Simulation summary

formula	symmetry	functional	result
Ti4TaN4	I4/m	DFT (r2SCAN)	crystallographic density Dx 7.44 g/cc; energy relative to competing phases 41 meV per atom; cohesive energy 6.78 eV atom⁻¹; total DOS at the Fermi energy 0.40 per eV per atom
Ta3V3C	P4/mmm	DFT (r2SCAN)	crystallographic density Dx 11.65 g/cc; energy relative to competing phases 178 meV per atom; cohesive energy 6.69 eV atom⁻¹; total DOS at the Fermi energy 0.91 per eV per atom
Zn3BeSe4	P-43m	DFT (r2SCAN)	crystallographic density Dx 5.09 g/cc; energy relative to competing phases 17 meV per atom; cohesive energy 3.15 eV atom⁻¹
Hf14Zr2C9	R-3m	DFT (r2SCAN)	crystallographic density Dx 11.65 g/cc; energy relative to competing phases 35 meV per atom; cohesive energy 7.61 eV atom⁻¹; total DOS at the Fermi energy 0.45 per eV per atom